formula	system	functional	remark	Zn 1s BE shift (initial state only) vs. mean Zn BE of the defect-free film [eV]	Zn 1s binding energy shift in the initial-state approximation, relative to the same atom without the defect [eV]
amorphous InGaZnO4 of low density (4.75 g/cm³)	Zn atom (bonded to 3 O; 3.82 Å from the defect) at an O vacancy (charge +2; the missing O was bonded to 3 In and 1 Ga; nearest metals In at 2.0 Å, Ga at 2.2 Å, In at 2.4 Å, In at 2.8 Å and Zn at 3.5 Å)	r2SCAN meta-GGA	not checked against measurements; a learned potential made the glass; without the cell's charged background, about 0.2 eV higher per unit of positive charge; with the core hole its sign may differ	0.45	-0.36